DFT results

[RPBE on r2SCAN geometries] RuTi (space group Pm-3m), niobium-for-ruthenium substitution (remark: not checked against measurements): defect formation energy of dissolved Nb, chemical potentials fixed by bulk Nb and bulk Ru = 1.59 eV
[r²SCAN] interstitial O near the interface of Al2SiO5 on GaN(0001), 5.4 Å into the GaN from interface 2, the N face, (000-1), of GaN against Al2SiO5, bonded to 4 Ga at charge +2, bonded to 3 Ga at charge -2 (remark: one site in one model; includes a wider rearrangement of the stack; the defect moves or rebonds away from this site; the same calculation in HSE06 missed its lab check): effective correlation energy U_eff at charge state +1 = 0.11 eV, effective correlation energy U_eff at charge state 0 = 1.67 eV
[optB88-vdW//rev-vdW-DF2] Al(Me-amd)(CH3)2* on mixed Al/Ni-terminated NiAl(110), Me-amd: N,N'-dimethylacetamidinate (remark: the same calculation in rev-vdW-DF2 missed its lab check on binding energies): harmonic Gibbs free energy of adsorption at 10 Pa and 200 °C = 0.20 eV
[rev-vdW-DF2] Ni(PF3) on Ni-terminated δ-Ni2Si(100) (b < a < c setting) with 8.6 SiCl nm⁻² preadsorbed, supercell area of 1.05 nm² (remark: this method missed its lab check on clean surfaces; the layer rearranges into a higher form than its reference, and a lower one may exist; the layer has a lower arrangement that the search missed): formation energy relative to Ni(s), HF(g), PH3(g) and H2(g) = -1.59 eV, change in adsorbate binding energy from the clean surface (positive = weakened, negative = strengthened) = 1.39 eV
[r²SCAN] a-InGaZnO4 at a low density of 5.53 g/cm³, O atom (bonded to 2 In and 1 Zn; 2.96 Å from the defect) at an O vacancy with one H 2.5 Å away (charge -1; as H on metal; the missing O was bonded to 4 In; the metals nearest to the vacant site are In at 1.9 Å, In at 2.0 Å, In at 2.5 Å, In at 2.7 Å and Ga at 3.6 Å) (remark: such values missed their lab check; a learned potential made the glass; metals trap two of the electrons, and in HSE06 such forms are almost never as stable as charge +1; includes a lasting rearrangement of the glass): ¹⁷O quadrupole coupling C_Q (eQV_zz/h) = 5.08 MHz, quadrupolar asymmetry = 0.48
[harmonic transition-state theory on rev-vdW-DF2] the reaction SiH2I2* → SiHI2* + H* on Ni/Si-terminated NiSi(111) precovered with 1.3 iPr-amd per nm², 1.54 nm² cell, iPr-amd: N,N'-diisopropylacetamidinate (remark: this method missed its lab check on clean surfaces' barriers; any barrier to entering the layer is left out): log10 of the reactive sticking coefficient at 300 °C, neglecting site blocking by the layer = -0.4
[PBEsol ΔSCF on r2SCAN+rVV10 geometries] hydroxylated wurtzite ZnO(0001) (5.6 bridging OH/nm²), surface Zn atom (bonded to 3 O, and to O of the adsorbate; 1.4 Å below the adsorbate-free surface's top heavy atom) beside intact adsorbed iPrOH, 0.92 nm⁻² coverage (remark: the slab has an unscreened polarization field; the slab's own field lowers the top's lines by roughly 0.2 eV against the substrate's; at best metastable, as a reacted form is lower; a bond of the surface opens): Zn 2p3/2 BE shift from the substrate signal = 0.10 eV
[HSE06 on r2SCAN geometries] amorphous indium gallium oxide with an atomic In:Ga ratio of 1:2, O atom (bonded to 1 In and 2 Ga at 1.82 to 2.03 Å), undefected host, quenched structure no. 8 (remark: such values missed their lab check; a learned potential made the glass): ¹⁷O quadrupole coupling C_Q (eQV_zz/h) = 5.67 MHz
[r2SCAN+rVV10 with HSE06 band edges] zinc telluride (space group F-43m), platinum-for-zinc substitution (remark: spin-orbit coupling matters here, and is left out; less sure for a partly filled d or f shell): (0/-1) acceptor level above the valence band = 1.06 eV, (0/-1) acceptor level below the conduction band = 1.27 eV, (-1/-2) double acceptor level above the valence band = 1.74 eV, (-1/-2) double acceptor level below the conduction band = 0.59 eV
[r²SCAN] oxygen-vacancy–nitrogen complex near the interface of a-Al2O3-capped β-Ga2O3(-201), 1.1 Å into the a-Al2O3 from interface 1 (remark: one site in one model; one charge is only metastable; the glass itself may hold the carrier; a lower electronic state wasn't relaxed; the same calculation in HSE06 missed its lab check): defect transition energy (+3/+2) measured upward from the top of the β-Ga2O3 valence band = 0.05 eV
[LAK ΔSCF on r2SCAN geometries] amorphous indium zinc oxide with an atomic In:Zn ratio of 1:2, Zn atom (with a share of the trapped electrons; neighbours O at 1.90, 1.94 and 1.99 Å; nearest metal In at 2.54 Å; 2.31 Å from the defect) at interstitial H (charge -1; as a hydroxyl; nearest metals Zn at 2.3 Å, Zn at 2.5 Å, In at 2.6 Å, In at 2.6 Å and In at 2.8 Å) (remark: not checked against measurements; a learned potential made the glass; it may ionize in a larger cell; metals trap two of the electrons, and in HSE06 such forms are almost never as stable as charge +1; includes a lasting rearrangement of the glass; without the cell's charged background, about 0.2 eV higher per unit of positive charge): Zn 2p XPS binding energy shift vs. the mean over Zn atoms in the defect-free film = -0.57 eV
[r²SCAN] amorphous multicomponent oxide with In, Ga and Zn cations in a mole ratio of 3:2:1, O atom (bonded to 3 In and 1 Ga; 2.34 Å from the defect) at interstitial H (charge -1; as H on metal; nearest metals In at 1.8 Å, In at 1.9 Å, In at 2.7 Å, In at 3.0 Å and Zn at 3.2 Å) (remark: such values missed their lab check; a learned potential made the glass; usually not the lowest form at this charge): ¹⁷O quadrupole coupling C_Q (eQV_zz/h) = 2.68 MHz, quadrupolar asymmetry = 0.45
[transition-state theory on rev-vdW-DF2 with r2SCAN+rVV10's prefactor] a single Al adatom on bare monoclinic HfO2(-111) (remark: the same calculation in r2SCAN+rVV10 missed its lab check on barriers): per-path rate constant for hopping in the lowest-barrier direction at 25 °C = 0.50 s⁻¹, per-path rate constant for hopping in the lowest-barrier direction at 100 °C = 240 s⁻¹, per-path rate constant for hopping in the lowest-barrier direction at 250 °C = 270000 s⁻¹, per-path rate constant for hopping in the lowest-barrier direction at 400 °C = 1.4e+07 s⁻¹
[HSE06 ΔSCF on r2SCAN+rVV10 geometries] amorphous SiO2 with 4.1 Si-CH3 groups/nm², surface O atom (bonded to 2 Si; 4.0 Å below the adsorbate-free surface's top heavy atom) beside reacted Hf(OiPr)4 (split into C9H21HfO3 (on O) and C3H7O (on Si)), 0.34 nm⁻² coverage (remark: its lab check passed, but had no case like this; one small patch, and a learned potential made the glass; other products may be lower): O 1s core ionization energy (relative to the vacuum level of the surface with no adsorbate, calibrated using one experimental peak) = 537.39 eV, O 1s BE shift from the substrate signal = 0.11 eV
[HSE06] monoclinic zirconia (space group P21/c), complex of a titanium-for-zirconium substitution and an yttrium-for-zirconium substitution, charge 0, spin 1/2, about C1 symmetry, nucleus: O with 3 Zr at 2.06 to 2.15 Å, 2.7 Å from the atom with the most spin (remark: a lower, rearranged state exists): Np↑ − Np↓ in the atom's PAW sphere = 0.025 electrons
[r²SCAN] Pr-doped m-Hf0.5Zr0.5O2 (P21/c), 18.8 cat% Pr, with 4.69% compensating O vacancies, zero pressure, one Hf13Zr13Pr6O61 SQS (remark: the monoclinic phase is strongly distorted): mean static dielectric constant at fixed strain = 20.1, smallest principal component of the clamped static dielectric tensor = 17.2, middle eigenvalue of the static dielectric tensor at fixed strain = 20.3, maximum principal static dielectric constant, strain-clamped = 22.8
[r2SCAN ΔSCF on r2SCAN+rVV10 geometries] β-Si3N4(0001) surface with 6.0 NH2 and 6.0 NH groups per nm², C atom (in C4H13N2Si; bonded to 2 H, N and C; one of 2 alike) of the adsorbed product of the step N-SiH2(NEt2)* + NH2 → N-SiH(NH2)(NEt2)* + H (earlier: SiH2(NEt2)2 binds at N-H and loses NEt2 as HNEt2), 0.67 nm⁻² coverage (remark: its lab check passed, but had no case like this; the product may have lower forms): C 1s core ionization energy (relative to the vacuum level of the surface with no adsorbate, calibrated using one experimental peak) = 289.95 eV
[harmonic transition-state theory on r2SCAN+rVV10//rev-vdW-DF2] BH_ads → B_ads + H_ads on the (111) surface of platinum (remark: the same calculation in rev-vdW-DF2 missed its lab check on barriers): 200 °C forward rate constant, log10(k/s⁻¹) = 9.3, 300 °C forward rate constant, log10(k/s⁻¹) = 9.9, 400 °C forward rate constant, log10(k/s⁻¹) = 10.4, log10 of the reverse rate coefficient in s⁻¹ per surface site at 300 °C, for unit coverages of the reacting species = 10.5
[r²SCAN] beta-Ga2O3 (space group C2/m), S on O's site next to a vacancy of O, on the O site with 3 Ga neighbours at a mean 1.91 Å and the O site with 3 Ga neighbours at a mean 1.91 Å, net spin 1 μB at charge +1 and 0 μB at charge 0, in a metastable form at charge 0 (remark: one charge is never the lowest (negative U)): offset ΔQ of the potential energy curve minima for charge states +1 and 0 = 4.99 amu^½ Å, largest shift in atomic position between the relaxed +1 and 0 charge states = 0.49 Å
[HSE06-D3(BJ)//r2SCAN+rVV10] fluorinated bixbyite In2O3(111), with 3.4 F per nm², ligand transfer F* + HBr → Br* + HF, which hands Br to a top In atom (originally bonded to 3 O and 3 F), 1.78 nm² cell (remark: r2SCAN+rVV10 missed its lab check on barriers; a barrierless path may exist): energy of the transition state relative to the isolated reactants = 0.12 eV, reverse activation energy from the adsorbed products = 1.47 eV
[LDA on r2SCAN+rVV10 geometries] unsupported 6-cation-layer ZrO2 (-111) slab cleaved from the monoclinic P21/c phase, unpassivated, 44 Å² cell containing 2 Sc_Zr and 1 oxygen vacancy, dopants in the second cation layer from the surface (remark: the same calculation in r2SCAN+rVV10 missed its lab check; includes a move of the O vacancy to the surface): segregation energy relative to the film centre, negative if favourable = -0.395 eV per Sc
[LAK ΔSCF on r2SCAN geometries] amorphous multicomponent oxide with In, Ga and Zn cations in a mole ratio of 1:1:2, O atom (of those within 4 Å) whose 1s level changes most at interstitial H (charge -1) (remark: not checked against measurements; a learned potential made the glass; without the cell's charged background, about 0.2 eV higher per unit of positive charge; some sites include a lasting rearrangement of the glass; most sites probably have a lower form): average O 1s binding energy shift of 33 sites with respect to the O average in the defect-free film = -0.29 eV, lowest of 33 site-resolved oxygen 1s binding-energy shifts, with the oxygen mean in the defect-free film taken as zero = -1.04 eV, O 1s core-level shift (CLS) from the mean O 1s BE of the defect-free film, maximum across 33 sites = 0.45 eV, ΔBE(O 1s) vs. the defect-free film's O mean, avg. of the 4 sites bonded to 2 In + 1 Ga = -0.51 eV, O 1s core-level shift (CLS) averaged over the 3 sites with 2 In, 1 Ga and 1 Zn as bonded neighbours, referenced to the mean O binding energy in the defect-free film = -0.36 eV
[HSE06 on r2SCAN geometries] amorphous indium zinc oxide with an atomic In:Zn ratio of 1:3, O atom (bonded to 4 Zn; 2.79 Å from the defect) at an O vacancy holding one H (charge +1; as H on metal; the missing O was bonded to 1 In and 3 Zn; nearest metals Zn at 1.8 Å, In at 2.1 Å, Zn at 2.5 Å, Zn at 2.6 Å and Zn at 2.9 Å) (remark: such values missed their lab check; a learned potential made the glass): ¹⁷O quadrupole coupling C_Q (eQV_zz/h) = 3.07 MHz
[r2SCAN+rVV10] perovskite SrZrO3 with 4 Hf for Zr in 8 formula units, one quasi-random cell, stress-free, space group P-1 (remark: not checked against measurements): proportion of the valence band edge derived from oxygen states = 0.94, normalized projection of the CBM onto Zr atoms = 0.58, normalized projection of the CBM onto Hf atoms = 0.26, normalized projection of the CBM onto Sr atoms = 0.09, normalized projection of the CBM onto O atoms = 0.07